Task: estimate the r²SCAN+rVV10 result for substitutional Au on the Se site in freestanding InSe monolayer (remark: a lower bound, as the guest's own compounds aren't counted; not checked against measurements).
Answer: formation energy of the neutral defect, In-rich, relative to face-centred cubic Au 1.82 eV and formation energy of the neutral defect, Se-rich, relative to face-centred cubic Au 3.02 eV

Task: estimate the HSE06 on r²SCAN+rVV10 geometries result for layered hexagonal (held flat) AlN with Gd on 16.7% of the cation sites (clamped to the wurtzite phase's (0001) plane at +1% biaxial strain, one quasi-random Al40Gd8N48 cell) (remark: not checked against measurements).
Answer: ΔE relative to the wurtzite film 365.3 meV per formula unit

Q: What does rev-vdW-DF2 give for Al(CH3)3F on the Al-terminated (100) surface of RuAl precovered with 16.7 F/nm² (1.07 nm² of surface per periodic cell) (remark: this method missed its lab check on clean surfaces; the surface itself rearranges; an adsorbed state may be short-lived; the search may have missed a lower arrangement of the layer; it binds differently on the clean surface)?
A: The shift in adsorption energy vs. the clean surface (positive if weaker) is 2.61 eV.

Q: What does harmonic transition-state theory on RPBE//rev-vdW-DF2 give for loss of one I atom from adsorbed SiHI to the surface, forming SiH* and I*, on Si-terminated TaSi2(10-12)?
A: The log10 of the rate constant of the forward reaction in s⁻¹ at 200 °C is 6.6, the log10 of the rate constant of the forward reaction in s⁻¹ at 300 °C is 7.7 and the log10 of the rate constant of the forward reaction in s⁻¹ at 400 °C is 8.4.

Q: What does r²SCAN+rVV10 give for the reaction Ge2H6(g) → GeH3* + GeH3* (dissociative adsorption) at two neighbouring rebonded atoms at a step's foot (bare Si and bare Si) on H-covered Si(001)-(2×1) with rebonded SB step edges, apart from the reacting sites (cell cross-section 4.73 nm² parallel to the surface) (remark: other bonds change too; the product isn't quite the equation's)?
A: The ZPE(product) − ZPE(separated reactants) is -0.02 eV.

Task: estimate the r2SCAN result for interstitial O in amorphous InGaZnO4 (at a site where it rests at charge 0 as a peroxide ion, with O bonded to Ga at 1.98 Å, Zn at 2.23 Å, In at 2.25 Å, and O bonded to Ga at 1.97 Å, Zn at 2.43 Å) (remark: a learned potential made the glass; not checked against measurements, and a related check on crystals missed; the RPA puts such levels lower in energy; one site in one model).
Answer: (0/2−) defect level below the bottom of the conduction band 1.16 eV

Q: What does HSE06 ΔSCF on r²SCAN geometries give for an In atom (with a share of the trapped electrons; neighbours O at 2.17, 2.22, 2.26 and 2.49 Å; nearest metal Zn at 3.07 Å; 3.99 Å from the defect) at interstitial H (charge -1; as a hydroxyl; nearest metals Zn at 2.2 Å, In at 2.4 Å, Zn at 2.5 Å, In at 2.6 Å and Zn at 2.6 Å) in non-crystalline In-Zn oxide of metal composition In:Zn = 1:3 (remark: not checked against measurements; a learned potential made the glass; it may ionize in a larger cell; metals trap two of the electrons, and in HSE06 such forms are almost never as stable as charge +1; includes a lasting rearrangement of the glass; without the cell's charged background, about 0.2 eV higher per unit of positive charge)?
A: The In 3d binding energy relative to the average for indium in the defect-free film is -0.78 eV.

Task: estimate the rev-vdW-DF2 result for the band of the antisymmetric N-C stretch of CH3 bonded to N (mixed with the rock of CH3 bonded to N; the higher in wavenumber of 2 such; one mode per cell) at the reacting site before the step O-Hf(C5H5)(NMe2)2* → O-HfH(C5H5)(NMe2)* + MeN=CH2 (earlier: HfCp(NMe2)3 binds at O-H and loses NMe2 as HNMe2) on SiO2(101) (α-cristobalite, 4.9 single silanols/nm²) (cell covering 1.6 square nanometres) (remark: such values missed their lab check in r2SCAN+rVV10).
Answer: harmonic wavenumber 1149 1/cm

Q: What does scalar-relativistic r²SCAN give for an isolated N⁰–Te⁰ atom pair (lowest state found, E(AB) − E(A) − E(B)) (remark: not checked against measurements)?
A: The interaction energy at a separation of 1.6 Å is -1.207 eV and the interaction energy at a separation of 1.8 Å is -2.787 eV.

Task: estimate the PBE0-D3(BJ)/SMD//B3LYP-D4 result for the Si–N bond-breaking reaction between OH⁻ and a cluster mimicking silicon nitride (Si(NH2)2(OH)-NHSiH3) under aqueous conditions (plus 3 explicit H2O, etchant conc. 1 M, proceeding associatively) (remark: this method missed its lab check; ωB97M-V's Si-N barriers are far below those from measured etch rates).
Answer: free energy of activation ΔG_act (25 °C, max. rise from reactants or any prior minimum) 63.7 kJ mol⁻¹ and log10 of the per-bond transition state theory rate in s⁻¹ at 25 °C in 1 M etchant 1.6

Q: What does r²SCAN+rVV10 give for the reaction N(surface) + 2 H2O(g) → 2 O(surface) + NH3(g) + 1/2 H2(g) on initially bare (100) surface of TiN after replacing 8.4 N per nm² with 2 O each (simulation cell with a 0.71 nm² cross-section parallel to the surface) (remark: not checked against measurements; a rebuilt layer, which a real surface needn't reach)?
A: The integral reaction energy at this coverage, averaged from zero coverage is -2.36 eV and the mean reaction energy between 5.6 nm⁻² and this coverage is -2.69 eV.

Q: What does PBEsol give for the band of the twist of CH2 bonded to C and Si (mixed with the rock of CH3 bonded to C; the lower in wavenumber of 2 such; one mode per cell) at the reacting site after the step N-H* + Si(nPr)Cl3 → N-Si(nPr)Cl2* + HCl on β-phase Si3N4 (0001) surface with areal densities of 6.0 NH2/nm² and 6.0 NH/nm² (cell covering 1.5 square nanometres) (remark: not checked against measurements; the product may have lower forms)?
A: The IR intensity per cell with the field normal to the surface is 3.6 km/mol.

Task: estimate the PBEsol result for Mg segregant at the Al-terminated Mo(110)/α-Al2O3(0001) coincidence interface (area per solute 0.77 nm², supercell with 11:4 surface cells, rotation angle 7.1°, in-plane strains in Al2O3 of 2.4% and -3.9%) (remark: not checked against measurements; an idealized interface, with no sites tried inside the Al2O3; the cell's two interfaces act on each other across the thin layer).
Answer: minimum segregation energy over all sites, relative to a substitutional site in bulk Mo (negative if bound) -2.09 eV

Task: estimate the r²SCAN+rVV10 result for wurtzite Al0.67Sc0.33N with Si on 8.33% of the cation sites and C on 8.33% of the anion sites (stress-free, one quasi-random Al28Sc16Si4C4N44 cell) (remark: not checked against measurements).
Answer: unit-cell parameter a 3.268 Å and c lattice parameter 4.956 Å

Task: estimate the r²SCAN+rVV10 result for CoCp(CO)2 adsorbed on bare bixbyite Y2O3(111) (0.52 intact molecules per nm²) (remark: not checked against measurements).
Answer: energy of adsorption, negative when adsorption is favorable -2.02 eV

Q: What does B2GP-PLYP-D3(BJ)//ωB97X-D3(BJ) give for the reaction CrF3(g) + e⁻ → CrF2(g) + F⁻(g) (remark: not checked against measurements)?
A: The thermochemical threshold Eth(0 K) is 1.18 eV.

Task: estimate the ωB97M-V//ωB97X-D3(BJ) result for the gas-phase dissociation EtCHO⁺ → CH2CH2CHO + H⁺ (parent molecule: propanal) (remark: not checked against measurements).
Answer: dissociation energy D_0 7.91 eV

Q: What does ωB97M-V//ωB97X-D3(BJ) give for the gas-phase dissociative ionization e⁻ + Hf(NMe2)(OH)2 → Hf(OH)2 + NMe2⁺ + 2 e⁻ (remark: not checked against measurements; a ground state's spin is unsure; the ion is taken intact, though it has a lower isomer)?
A: The thermochemical threshold Eth(0 K) is 12.47 eV.

Q: What does r²SCAN ΔSCF on HSE06 geometries give for an In atom (bonded to 6 O at 2.07 to 2.46 Å; 6.8 Å into the amorphous In3GaZn2O8 from the interface) in a stack of amorphous Al2O3 on amorphous In3GaZn2O8 (remark: atoms' shifts narrowly missed their lab check; one small model of the interface)?
A: The In 3d chemical shift from the average binding energy in the bulk-like region of the amorphous In3GaZn2O8 is -0.01 eV.

Task: estimate the transition-state theory on r²SCAN+rVV10 result for the reaction [C2H5O]* + HfCl4 → Cl* + [C2H5O]HfCl3 at a full inhibitor layer of ethanol (bound by EtOH + OH* → C2H5O* + H2O; 4.1 per nm²), less one molecule per cell, on amorphous TiO2 with 4.1 OH per nm² (1.46 nm² cell, gas at 10 Pa) (remark: not checked against measurements; a higher saddle may lie on the way; in the adsorbed product the ligand only bridges to the surface; no saddle was found; one patch of a glass that a learned potential made; the product can fall back, so it assumes a further step that takes 1 s; the products lie above the transition state; with estimated vibrations).
Answer: log10(net TOF / s⁻¹) at 150 °C, without competing reactions -2.5, log10(net TOF / s⁻¹) at 250 °C, without competing reactions 0.4 and log10(net TOF / s⁻¹) at 350 °C, without competing reactions 3.3

Q: What does PBE0-D3(BJ)//ωB97X-D3(BJ) give for the gas-phase dissociative ionization e⁻ + HfCl(OEt) → Hf(OEt) + Cl⁺ + 2 e⁻ (remark: not checked against measurements; the spin-orbit correction may lower a closed shell slightly too much)?
A: The thermochemical threshold Eth(0 K) is 18.11 eV.

Task: estimate the CCSD(T)//ωB97X-D3(BJ) result for the Rh(PF3)2 + CH3Cl abstraction channel of the gas-phase RhCl(PF3)2 + CH3 reaction (remark: the same calculation in ωB97M-V missed its lab check on transition metals' reaction enthalpies).
Answer: ΔrH(298 K) 21.5 kJ mol⁻¹

Q: What does r²SCAN with HSE06 band edges give for chromium at the carbon position in 4H-SiC (space group P6_3mc) (substitutional site 2a, coordination number 4 with Si ligands, mean bond length at the site 1.89 Å) (remark: such peaks were too low in GaN; this method missed its lab check on levels)?
A: The peak emission energy Eem for hole capture at charge 0 (if radiative) is 1.62 eV.

Q: What does PBEsol ΔSCF on r²SCAN+rVV10 geometries give for a C atom (bonded to 3 F and C; one of 2 alike) of intact adsorbed hexafluoroacetylacetone (enol) on pristine monoclinic HfO2(-111) (adsorbed at a surface density of 0.76 × 10¹⁴ per cm²) (remark: not checked against measurements; at best metastable, as a reacted form is lower)?
A: The C 1s photoelectron binding-energy shift ΔEb measured from the C of a free hexafluoroacetylacetone (Hhfac) molecule that is bonded to 3 F and C at heavy-atom distances of 1.34, 1.34, 1.34 and 1.52 Å is -1.49 eV.